DFT results

DFT-r2SCAN predicts that Rb2AcYTeS3 (Pm) has a direction-averaged optical dielectric constant of 4.574 and an orientationally averaged refractive index in the long-wavelength limit of 2.139.
DFT-PBEsol predicts that Li2ThGeSeS3 (Pm) (remark: doubtful) has a direction-averaged optical dielectric constant of 8.216 and an orientationally averaged refractive index in the long-wavelength limit of 2.866.
AK13 predicts that Sn3P4 (P-43m) has a direction-averaged optical dielectric constant of 9.919, an orientationally averaged refractive index in the long-wavelength limit of 3.149 and an optical birefringence (extraordinary minus ordinary) of 0.000.
N12 predicts that TlPS2Se2 (P1) (remark: doubtful) has a direction-averaged optical dielectric constant of 7.844 and an orientationally averaged refractive index in the long-wavelength limit of 2.801.
DFT-PBEsol gives Hg2SiSe3S (P1) (remark: doubtful) a direction-averaged optical dielectric constant of 9.546 and an orientationally averaged refractive index in the long-wavelength limit of 3.090.
r²SCAN+D4 gives Be4Se3O (P-43m) a direction-averaged optical dielectric constant of 5.507, an orientationally averaged refractive index in the long-wavelength limit of 2.347 and an optical birefringence (extraordinary minus ordinary) of 0.000.
DFT (LDA) gives Na2AgNbO4 (I-42m) a direction-averaged optical dielectric constant of 3.439, an orientationally averaged refractive index in the long-wavelength limit of 1.855 and an optical birefringence (extraordinary minus ordinary) of -0.234.
DFT-r2SCAN predicts that Ba3SrBr4I4 (I4mm) has a direction-averaged optical dielectric constant of 3.715, an orientationally averaged refractive index in the long-wavelength limit of 1.927 and an optical birefringence (extraordinary minus ordinary) of 0.016.
DFT-PBEsol gives TiSiS4 (I41/amd) (remark: doubtful) a direction-averaged optical dielectric constant of 13.77 and an orientationally averaged refractive index in the long-wavelength limit of 3.710.
r²SCAN+D4 gives CaAl2Te4 (P4/nbm) a direction-averaged optical dielectric constant of 6.960 and an orientationally averaged refractive index in the long-wavelength limit of 2.638.
DFT-r2SCAN gives SnC (P42/mnm) (+0.5% uniaxial strain along [001]) (remark: doubtful) a direction-averaged optical dielectric constant of 8.922 and an orientationally averaged refractive index in the long-wavelength limit of 2.987.
DFT-PBEsol predicts that Li2Ba2ZrSe4S (Cm) (remark: doubtful) has a direction-averaged optical dielectric constant of 7.038 and an orientationally averaged refractive index in the long-wavelength limit of 2.653.
AK13 gives AlB2PAs2 (Imm2) a direction-averaged optical dielectric constant of 9.005 and an orientationally averaged refractive index in the long-wavelength limit of 3.001.
r²SCAN+D3(BJ)-ATM predicts that YLuSi2O7 (C2) has a direction-averaged optical dielectric constant of 3.086 and an orientationally averaged refractive index in the long-wavelength limit of 1.757.
DFT-PBEsol gives CuAlSeS (Pm) a direction-averaged optical dielectric constant of 5.350 and an orientationally averaged refractive index in the long-wavelength limit of 2.313.
DFT-PBEsol gives Cs3NaW2O8 (P-3m1) a direction-averaged optical dielectric constant of 2.867, an orientationally averaged refractive index in the long-wavelength limit of 1.693 and an optical birefringence (extraordinary minus ordinary) of 0.041.
r²SCAN+D3(BJ) predicts that Ag2POF5 (Imm2) has a direction-averaged optical dielectric constant of 2.281 and an orientationally averaged refractive index in the long-wavelength limit of 1.510.
DFT-r2SCAN gives BiF3 (Cmcm) a direction-averaged optical dielectric constant of 3.404 and an orientationally averaged refractive index in the long-wavelength limit of 1.845. Experiment gives BiF3 (phase not stated) a refractive index of 1.74 (at 589 nm).
DFT-PBEsol gives FrTl2NbSe4 (I-42m) a direction-averaged optical dielectric constant of 6.657, an orientationally averaged refractive index in the long-wavelength limit of 2.580 and an optical birefringence (extraordinary minus ordinary) of -0.454.
r²SCAN+D3(BJ)-ATM gives Mg3HfTi2N6 (C2/m) a direction-averaged optical dielectric constant of 9.110 and an orientationally averaged refractive index in the long-wavelength limit of 3.018.
DFT-PBEsol predicts that Ga3AlP2As2 (P3m1) (+2.4% uniaxial strain along [1-100], other dimensions held) (remark: doubtful) has a direction-averaged optical dielectric constant of 11.22 and an orientationally averaged refractive index in the long-wavelength limit of 3.350.
AK13 predicts that Rb2CaZnF6 (Fm-3m) (on the lattice of Rb2CaCdF6) has a direction-averaged optical dielectric constant of 1.981, an orientationally averaged refractive index in the long-wavelength limit of 1.407 and an optical birefringence (extraordinary minus ordinary) of 0.000.
SOGGA predicts that HgZn3S2Se2 (Pm) (remark: doubtful) has a direction-averaged optical dielectric constant of 7.716 and an orientationally averaged refractive index in the long-wavelength limit of 2.778.
DFT-r2SCAN predicts that Al5N3O3 (Pmm2) has a direction-averaged optical dielectric constant of 3.355 and an orientationally averaged refractive index in the long-wavelength limit of 1.832.
r²SCAN+D3(BJ) predicts that KNaTiF6 (P312) (+3% biaxial strain in the (10-10) plane, other dimensions held) has a direction-averaged optical dielectric constant of 1.913 and an orientationally averaged refractive index in the long-wavelength limit of 1.383.
AK13 predicts that KGaSi (P-6m2) (remark: doubtful) has a direction-averaged optical dielectric constant of 10.97 and an orientationally averaged refractive index in the long-wavelength limit of 3.312.
DFT-PBEsol predicts that enargite-type Cu3PS4 (-0.5% biaxial strain in the (010) plane) (remark: doubtful) has a direction-averaged optical dielectric constant of 10.23 and an orientationally averaged refractive index in the long-wavelength limit of 3.198.
AK13 gives RbMgCl3 (Pm-3m) (+1% biaxial strain in the (110) plane, other dimensions held) a direction-averaged optical dielectric constant of 2.359 and an orientationally averaged refractive index in the long-wavelength limit of 1.536.
DFT-PBEsol predicts that SnPbCd2SeTe3 (Pm) (remark: doubtful) has a direction-averaged optical dielectric constant of 12.30 and an orientationally averaged refractive index in the long-wavelength limit of 3.506.
r²SCAN+D3(BJ) gives Li2ZrGeN2O2 (Pmm2) a direction-averaged optical dielectric constant of 5.848 and an orientationally averaged refractive index in the long-wavelength limit of 2.418.
DFT-PBEsol gives BaCu2GeS4 (P3121) (at 2 GPa) (remark: doubtful) a direction-averaged optical dielectric constant of 8.377 and an orientationally averaged refractive index in the long-wavelength limit of 2.894.
DFT-r2SCAN predicts that In2Al2GaP4As (Imm2) has a direction-averaged optical dielectric constant of 8.949 and an orientationally averaged refractive index in the long-wavelength limit of 2.991.